[r2SCAN+rVV10] non-crystalline AsTeSe (atomic ratio As:Te:Se = 5:58:37) (remark: a learned potential made the glass; its conductivities tend to be high): Cahill-Pohl lower limit to the thermal conductivity at room temperature = 0.23 W/(m K), glass-limit thermal conductivity from Cahill's formula for T ≫ Θ_D = 0.23 W/(m K), longitudinal speed of sound = 2.12 km s⁻¹, transverse acoustic velocity = 1.13 km s⁻¹
[r2SCAN with HSE06's shift] non-crystalline Zr–La–Y–O (20.5 at.% Zr, 11.8 at.% La, 3.6 at.% Y and 64.1 at.% O) (remark: a learned potential made the glass): theoretical Tauc optical gap = 5.228 eV, refractive index at 633 nm = 2.116
[r2SCAN+rVV10] non-crystalline GeTeSe (atomic ratio Ge:Te:Se = 37:56:7) (remark: a learned potential made the glass): specific heat capacity in the harmonic approximation at 100 K = 0.187 J g⁻¹ K⁻¹, specific heat capacity in the harmonic approximation at 150 K = 0.212 J g⁻¹ K⁻¹, specific heat capacity in the harmonic approximation at 200 K = 0.223 J g⁻¹ K⁻¹, specific heat capacity in the harmonic approximation at 250 K = 0.229 J g⁻¹ K⁻¹, specific heat capacity in the harmonic approximation at room temperature = 0.232 J g⁻¹ K⁻¹, specific heat capacity in the harmonic approximation at 400 K = 0.236 J g⁻¹ K⁻¹
[r2SCAN meta-GGA] amorphous Zr51Si28Ti16P5 (remark: a learned potential made the glass): specific heat capacity in the harmonic approximation at 100 K = 0.212 J g⁻¹ K⁻¹, specific heat capacity in the harmonic approximation at 150 K = 0.284 J g⁻¹ K⁻¹, specific heat capacity in the harmonic approximation at 200 K = 0.322 J g⁻¹ K⁻¹, specific heat capacity in the harmonic approximation at 250 K = 0.344 J g⁻¹ K⁻¹, specific heat capacity in the harmonic approximation at room temperature = 0.358 J g⁻¹ K⁻¹, specific heat capacity in the harmonic approximation at 400 K = 0.372 J g⁻¹ K⁻¹
[r2SCAN with HSE06's shift] non-crystalline In–Hf–O (37.2 at.% In, 2.4 at.% Hf and 60.5 at.% O) (remark: a learned potential made the glass): refractive index at 633 nm = 2.137
[HSE06 hybrid DFT] non-crystalline HfSiO4, point defect Si(Hf) (remark: this method failed its lab check; a learned potential made the glass; the carrier often lies away from the defect): standard deviation of the (+1/0) charge transition level above the VBM across sites = 0.12 eV, standard deviation of the (0/-1) charge transition level above the VBM across sites = 0.27 eV, standard deviation of the (-1/-2) charge transition level above the VBM across sites = 0.51 eV
[HSE06 hybrid DFT] non-crystalline Al2HfO5, point defect I(O) (remark: this method missed its lab check; a learned potential made the glass; only 3 of 6 sites gave a value): standard deviation over sites of the vertical charge transition level above the VBM, charge 0 to +1 = 0.35 eV
[r2SCAN with HSE06's shift] non-crystalline In–Ga–W–O (30.3 at.% In, 5.4 at.% Ga, 2.7 at.% W and 61.6 at.% O) (remark: a learned potential made the glass): theoretical Tauc optical gap = 2.683 eV, refractive index at 633 nm = 2.106
[r2SCAN+rVV10] non-crystalline InSiAsSe (atomic ratio In:Si:As:Se = 14:19:7:60) (remark: a learned potential made the glass): specific heat capacity in the harmonic approximation at 500 K = 0.326 J g⁻¹ K⁻¹, specific heat capacity in the harmonic approximation at 600 K = 0.329 J g⁻¹ K⁻¹
[r2SCAN+rVV10] non-crystalline Zr–Te–O (11.7 at.% Zr, 21.7 at.% Te and 66.7 at.% O) (remark: a learned potential made the glass): specific heat capacity in the harmonic approximation at 100 K = 0.184 J g⁻¹ K⁻¹, specific heat capacity in the harmonic approximation at 150 K = 0.263 J g⁻¹ K⁻¹, specific heat capacity in the harmonic approximation at 200 K = 0.321 J g⁻¹ K⁻¹, specific heat capacity in the harmonic approximation at 250 K = 0.364 J g⁻¹ K⁻¹, specific heat capacity in the harmonic approximation at room temperature = 0.395 J g⁻¹ K⁻¹, specific heat capacity in the harmonic approximation at 400 K = 0.435 J g⁻¹ K⁻¹
[r2SCAN+rVV10] amorphous Al48Hf42Si5Zr5 oxynitride with 33% N (remark: a learned potential made the glass): Cahill-Pohl lower limit to the thermal conductivity at room temperature = 1.1 W/(m K), glass-limit thermal conductivity from Cahill's formula for T ≫ Θ_D = 1.3 W/(m K), longitudinal speed of sound = 5.73 km s⁻¹, transverse acoustic velocity = 3.05 km s⁻¹
[r2SCAN+rVV10] non-crystalline SnAsSbSe (atomic ratio Sn:As:Sb:Se = 8:18:11:63) (remark: a learned potential made the glass): dens. = 4.80 g/cm³
[r2SCAN+rVV10] non-crystalline GeAsTe (atomic ratio Ge:As:Te = 33:9:58) (remark: a learned potential made the glass; its conductivities tend to be high): Cahill-Pohl lower limit to the thermal conductivity at room temperature = 0.28 W/(m K), glass-limit thermal conductivity from Cahill's formula for T ≫ Θ_D = 0.28 W/(m K), longitudinal speed of sound = 2.46 km s⁻¹, transverse acoustic velocity = 1.35 km s⁻¹
[r2SCAN meta-GGA] non-crystalline Al–Si–O–N (20.3 at.% Al, 18 at.% Si, 52.5 at.% O and 9.3 at.% N) (remark: a learned potential made the glass): low-frequency dielectric constant = 7.010
[HSE06 hybrid DFT] amorphous Si42Y30Al28 oxynitride with 11% N (remark: a learned potential made the glass): theoretical band gap E_g including band-tail states = 4.938 eV
[r2SCAN+rVV10] non-crystalline Si–B–O–N (26.9 at.% Si, 15.1 at.% B, 20.9 at.% O and 37.1 at.% N) (remark: a learned potential made the glass): specific heat capacity in the harmonic approximation at 100 K = 0.195 J g⁻¹ K⁻¹, specific heat capacity in the harmonic approximation at 150 K = 0.350 J g⁻¹ K⁻¹, specific heat capacity in the harmonic approximation at 200 K = 0.495 J g⁻¹ K⁻¹, specific heat capacity in the harmonic approximation at 250 K = 0.625 J g⁻¹ K⁻¹, specific heat capacity in the harmonic approximation at room temperature = 0.738 J g⁻¹ K⁻¹, specific heat capacity in the harmonic approximation at 400 K = 0.916 J g⁻¹ K⁻¹
[r2SCAN+rVV10] non-crystalline Ta–Bi–Ti–O (18.6 at.% Ta, 10.9 at.% Bi, 2.6 at.% Ti and 67.9 at.% O) (remark: a learned potential made the glass): specific heat capacity in the harmonic approximation at 500 K = 0.326 J g⁻¹ K⁻¹, specific heat capacity in the harmonic approximation at 600 K = 0.337 J g⁻¹ K⁻¹
[r2SCAN with HSE06's shift] non-crystalline Al–Hf–Si–Zr–O–N (12.7 at.% Al, 8.7 at.% Hf, 8.7 at.% Si, 6.2 at.% Zr, 57.9 at.% O and 5.7 at.% N) (remark: a learned potential made the glass): theoretical Tauc optical gap = 4.775 eV, refractive index at 633 nm = 1.908
[r2SCAN+rVV10] non-crystalline AsSeS (atomic ratio As:Se:S = 27:43:30) (remark: a learned potential made the glass; this method failed its lab check; its conductivities tend to be low): harmonic (Allen-Feldman) thermal conductivity at 600 K = 0.147 W/(m K)
[HSE06 hybrid DFT] non-crystalline GeO2, point defect Ag(i), arithmetic mean over sites (remark: this method failed its lab check; a learned potential made the glass): E(+/-) - E_VBM = 4.31 eV, E_CBM - E(+/-) = 0.92 eV
[r2SCAN+rVV10] non-crystalline Al–Hf–O–N (21.8 at.% Al, 19.3 at.% Hf, 34.2 at.% O and 24.7 at.% N) (remark: a learned potential made the glass): dens. = 6.90 g/cm³
[r2SCAN+rVV10] non-crystalline Si–Al–O–N (36 at.% Si, 2.7 at.% Al, 31.9 at.% O and 29.4 at.% N) (remark: a learned potential made the glass): specific heat capacity in the harmonic approximation at 100 K = 0.204 J g⁻¹ K⁻¹, specific heat capacity in the harmonic approximation at 150 K = 0.357 J g⁻¹ K⁻¹, specific heat capacity in the harmonic approximation at 200 K = 0.494 J g⁻¹ K⁻¹, specific heat capacity in the harmonic approximation at 250 K = 0.612 J g⁻¹ K⁻¹, specific heat capacity in the harmonic approximation at room temperature = 0.712 J g⁻¹ K⁻¹, specific heat capacity in the harmonic approximation at 400 K = 0.864 J g⁻¹ K⁻¹
[r2SCAN meta-GGA] a-FeCoB (atomic ratio Fe:Co:B = 85:5:10) (remark: a learned potential made the glass): dens. = 7.56 g/cm³
[r2SCAN with HSE06's shift] amorphous Si60Na26Ti14 oxide (remark: a learned potential made the glass): theoretical Tauc optical gap = 4.391 eV, refractive index at 633 nm = 1.587
[r2SCAN+rVV10] non-crystalline Al–Zr–O (29.9 at.% Al, 8.4 at.% Zr and 61.7 at.% O) (remark: a learned potential made the glass; this method failed its lab check; its conductivities tend to be low): harmonic (Allen-Feldman) thermal conductivity at 600 K = 1.58 W/(m K)
[r2SCAN+rVV10] amorphous As33Sb26Se41 (remark: a learned potential made the glass): dens. = 5.05 g/cm³
[r2SCAN+rVV10] amorphous Si81N19 at 2.289 g/cm³ (remark: a learned potential made the glass): Young's modulus = 123.510 GPa, mean bond distance = 2.208 angstrom, energy of formation ΔE_f = -0.089 eV per atom, mean normal stress (positive in compression) = -4.131 GPa
[r2SCAN+rVV10] non-crystalline GeTeSe (atomic ratio Ge:Te:Se = 5:62:33) (remark: a learned potential made the glass; its conductivities tend to be high): Cahill-Pohl lower limit to the thermal conductivity at room temperature = 0.24 W/(m K), glass-limit thermal conductivity from Cahill's formula for T ≫ Θ_D = 0.24 W/(m K), longitudinal speed of sound = 2.17 km s⁻¹, transverse acoustic velocity = 1.16 km s⁻¹
[r2SCAN meta-GGA] a-FeTaB (atomic ratio Fe:Ta:B = 67:6:27) (remark: a learned potential made the glass): dens. = 8.21 g/cm³
[HSE06 hybrid DFT] amorphous Si93Ta7 oxide (remark: a learned potential made the glass): theoretical band gap E_g including band-tail states = 6.073 eV
[r2SCAN+rVV10] non-crystalline AsSbTeSe (atomic ratio As:Sb:Te:Se = 22:22:32:24) (remark: a learned potential made the glass; its conductivities tend to be high): Cahill-Pohl lower limit to the thermal conductivity at room temperature = 0.26 W/(m K), glass-limit thermal conductivity from Cahill's formula for T ≫ Θ_D = 0.26 W/(m K), longitudinal speed of sound = 2.25 km s⁻¹, transverse acoustic velocity = 1.21 km s⁻¹
[r2SCAN+rVV10] non-crystalline SiAsSe (atomic ratio Si:As:Se = 13:31:56) (remark: a learned potential made the glass): dens. = 3.95 g/cm³